First-principles data

Fd-3m LuIr2(111) on top of Pnnm InS(010)
functional: r²SCAN+rVV10
d_min (film–substrate): 2.43 Å
dipole potential step across the interface: -1.80 eV